First-principles data

MnFePt2Ni4 intermetallic (Pmm2), biaxially strained by +0.8% in the (001) plane by r2SCAN -> electronic density of states near the Fermi level (within about 0.2 eV) 0.480 states/eV per atom, spin polarization near EF -39.88 %, largest local magnetic moment (spin contribution) 3.729 μ_B
CaPdSi3 (Cmmm) by PBEsol -> ΔEf -0.5 eV atom⁻¹
NaB6C (Amm2), biaxially strained by +1% in the (001) plane by HSE06 -> calculated energy gap 2.4 eV
MgY2Te4 (magnesium yttrium telluride) (R-3m) by PET-MAD-S 1.6+D3(BJ) (machine-learned potential) -> bulk modulus K 28 GPa
Al2Ga2N3As (P3m1), -1.2% uniaxial strain along [0001] by PET-OMat-S (machine-learned potential) -> volume 14 Å3/atom
MgMoF6 (magnesium molybdenum fluoride) (Fm-3m) by MACE-MPA-0 (machine-learned potential) -> polycrystalline longitudinal sound velocity 5.962 km/s, transverse sound velocity vt of the polycrystalline aggregate 3.109 km/s, Debye temperature from elastic wave velocities 408.8 K
ordered Ga0.4Al0.3In0.3P0.4Sb0.6 (Cm), pressure: 6 GPa by PBEsol (remark: doubtful: the gap is so narrow that the bands may be crossed or inverted) -> calculated energy gap 0.1 eV
KNdO2 (potassium neodymium oxide) (R-3m) by r2SCAN -> calculated energy gap 1.8 eV
GaIn3P3As (Pm) by PBEsol -> ΔEf -0.2 eV atom⁻¹
Pb2SnZnS4 (lead tin zinc sulfide) (Pm), pressure: 8 GPa by HSE06 -> lattice parameter a 6.793 angstrom, lattice parameter b 3.578 angstrom, unit cell dimension c 7.978 angstrom, theoretical density 6.559 g/cm^3, avg. NN distance rNN 2.453 angstrom, min. Pb–1NN distance 2.642 angstrom
Ti2MnFeIr2Al2 (P-4m2) by MS0 -> calculated energy gap 0.0 eV
Pt7Ge (Fm-3m) by PET-OMAD-S (machine-learned potential) -> volume 15 Å3/atom
ordered Sn0.25Ge0.75S0.25Se0.75 (Cm) by PBEsol -> lattice parameter a 13.42 angstrom, lattice parameter b 3.952 angstrom, unit cell dimension c 6.860 angstrom, theoretical density 5.611 g/cm^3, avg. NN distance rNN 2.652 angstrom, interaxial angle β in the conventional cell 99.81 deg
CoCu7 (P-6m2), on the lattice of Cu7Ag by r2SCAN -> net spin moment 0.2 μB/atom
CoSnF6 (I4/m), spins alternating (101) planes by PBEsol (remark: doubtful: the cells may differ in a second way, such as a distortion that only some of them made, so their differences needn't come from the stated change) -> energy difference ΔE relative to the calculation started from ferromagnetic (FM) order -231.3 meV per Co atom
Mo3Co3Ru2 intermetallic (Pmm2) by AM05 -> net spin moment 0.3 μB/atom
InAl5P2As4 (P3m1) by PBEsol -> directionally averaged hole effective mass (harmonic mean) 0.263 m_0
InNiF6 (indium nickel fluoride) (R-3), opposite spins on successive (10-11) layers by r2SCAN (remark: doubtful: it includes the strain energy of another functional's geometry) -> total energy minus that of the run with ferromagnetic starting moments 23.76 meV per Ni atom
MoAlGe (I4mm) by HSE06 -> calculated energy gap 0.0 eV
Mo2CrMn intermetallic (Fm-3m) by SevenNet-l3i5 (machine-learned potential) -> ΔEf 0.0 eV atom⁻¹
Tm2PdPtBi2 intermetallic (P-4m2) by PBEsol -> theoretical density 11.93 g/cm^3, avg. NN distance rNN 2.868 angstrom, lattice parameter a 4.703 angstrom, unit cell dimension c 6.657 angstrom, mean distance between the bismuth site and the 4 closest atoms 2.881 angstrom
ordered Hf0.5Zr0.25Ti0.25O2 (C2/m), biaxially strained by +0.5% in the (001) plane by G0W0+BSE -> lowest direct exciton binding energy 0.586 eV, n(589 nm) with excitonic effects 2.174
Pb2CdSnS4 (lead cadmium tin sulfide) (Pmm2) by TASK -> absorption edge at α = 10 μm⁻¹ 1.914 eV, reflectance (589 nm) 38.80 %, real refractive index (589 nm) 4.103, k (589 nm) 0.882, real refractive index (193 nm) 1.078, k (193 nm) 1.889
Pb3CdS4 (lead cadmium sulfide) (R-3m) by GW (G0W0 from r2SCAN) -> calculated minimum direct band gap 1.053 eV
Mn3Fe3Pt2Ni2 intermetallic (P4mm) by HSE06 -> calculated energy gap 0.0 eV
Co5Al7 intermetallic (Amm2) by MACE-MPA-0 (machine-learned potential) -> bulk modulus K 135 GPa
In2Si2O7 (Fd-3m), +1.8% [001]/[110] shear strain by r2SCAN (remark: doubtful) -> directionally averaged hole effective mass (harmonic mean) 1.638 m_0
MgCuSSe (R3m) by TASK -> electronic density of states near the Fermi level (within about 0.2 eV) 0.601 states/eV per atom
HgAl4As4Se (R3m) by PBEsol -> volume 24 Å3/atom
NaCu3Se2 (R-3m), on the lattice of NaCu3Te2 by HSE06 -> calculated energy gap 0.6 eV
Rb2AgBr7 (rubidium silver bromide) (I4/mmm) by LDA (remark: doubtful: it includes the strain energy of another functional's geometry) -> ΔEf -1.1 eV atom⁻¹
TaPt3 intermetallic (Pm-3m) by LDA (remark: without LO-TO splitting) -> highest-frequency Γ mode without LO–TO splitting 167 cm-1